According to LAK on r²SCAN geometries, 4H-SiC (P63mc) with Ti on 2.78% of the Si sites (1.3×10²¹ cm⁻³) (periodic array of neutral dopants, site beside 4 C (quasi-cubic), at the undoped r2SCAN lattice, site symmetry 3m, no spin-orbit coupling) (remark: not checked against measurements; another form is close in energy, and other methods may prefer it) has an average energy of the resonant Ti d level in the conduction band (VBM = 0) of 3.38 eV, a lowest energy of the titanium d level in the conduction band, referenced to the top of the valence band of 2.85 eV, an energy above the valence band edge of the top of the Ti d level in the conduction band of 5.44 eV, a filling fraction of the Ti d band within the conduction band of 0.0 % and a degree of localisation on Ti of the Ti d level in the conduction band of 61 %.